Computed values

Task: estimate the r²SCAN result for ordered Ta0.5Nb0.5Pt4 (P4/m).
Answer: ρ_calc 19.53 g/cc, mean distance to the closest neighbouring atom 2.773 Å, length of lattice vector a 6.303 Å, lattice constant c 3.926 Å, average distance from Ta to its 12 nearest neighbors 2.792 Å and average distance from Nb to its 12 nearest neighbors 2.800 Å

Q: What does HSE06 give for ScZn2 (P6/mmm) (under biaxial strain of -2% in the (0001) plane)?
A: The DOS within ~0.2 eV of EF is 0.472 states/eV per atom, the mean Fermi velocity ⟨vF⟩ is 6.347 10⁵ m/s, the ΔE vs. the undeformed cell is 9.920 meV atom⁻¹ and the average in-plane stress (σxx + σyy)/2 (tensile > 0) is -4.678 GPa.